First-principles data

aqueous [Ru(C6H6NO6)(H2O)2], octahedral, doublet, ligand bound by 1 amine N and 3 carboxyl O; ligand, in any protonation state: nitrilotriacetate by B3LYP-D4/C-PCM with 12 explicit outer waters -> mean bond length from Ru to the ligand's carboxyl O 2.014 Å, mean bond length from Ru to the ligand's amine N 2.059 Å, mean bond length from Ru to water 2.128 Å, number of hydrogen bonds donated to the outer waters 4, number of hydrogen bonds accepted from the outer waters 6
aqueous [Ru(C<sub>2</sub>H<sub>4</sub>NO<sub>2</sub>)<sub>2</sub>(H<sub>2</sub>O)<sub>2</sub>]⁺ ion, octahedral, doublet, ligand bound by 2 amine N and 2 carboxyl O; ligand, in any protonation state: glycinate by B3LYP-D4/C-PCM with 12 explicit outer waters -> mean bond length from Ru to the ligand's carboxyl O 2.013 Å, mean bond length from Ru to the ligand's amine N 2.120 Å, mean bond length from Ru to water 2.063 Å, number of hydrogen bonds donated to the outer waters 6, number of hydrogen bonds accepted from the outer waters 4
aqueous [Ru(C<sub>2</sub>O<sub>4</sub>)(H<sub>2</sub>O)<sub>4</sub>]⁺ ion, octahedral, doublet, ligand bound by 2 carboxyl O; ligand, in any protonation state: oxalate by B3LYP-D4/C-PCM with 12 explicit outer waters -> mean bond length from Ru to the ligand's carboxyl O 2.033 Å, mean bond length from Ru to water 2.058 Å, number of hydrogen bonds donated to the outer waters 8, number of hydrogen bonds accepted from the outer waters 4